DFT results

Calculations on one CO2 molecule in a-SiO$_{2}$ (at rest in the deepest energy well of a single cell, centered 2.98 Å from the closest atom of the undisturbed matrix, with a closest O–O contact of 2.85 Å) with r2SCAN+rVV10 (remark: a learned potential made the glass) yield a highest harmonic frequency of the guest (host atoms fixed) of 2410 cm-1, a 2nd highest harmonic frequency from the guest-only partial Hessian of 1350 cm-1, a 3rd highest harmonic frequency from the guest-only partial Hessian of 640 cm-1, a harmonic vibrational frequency of the guest's 4th highest mode with the glass atoms frozen of 630 cm-1, a harmonic vibrational frequency of the guest's 5th highest mode with the glass atoms frozen of 140 cm-1 and a harmonic vibrational frequency of the guest's 6th highest mode with the glass atoms frozen of 130 cm-1.

With r2SCAN+rVV10, we obtain for one H2O molecule in a-TiO$_{2}$ (at rest in the deepest energy well of a single cell, centered 2.39 Å from the closest atom of the undisturbed matrix, with a closest contact of 1.56 Å between H and O) (remark: a learned potential made the glass; for the intact gas, which may also react with the glass) a harmonic vibrational frequency of the guest's 7th highest mode with the glass atoms frozen of 360 cm-1, a harmonic vibrational frequency of the guest's 8th highest mode with the glass atoms frozen of 300 cm-1 and a harmonic vibrational frequency of the guest's 9th highest mode with the glass atoms frozen of 230 cm-1.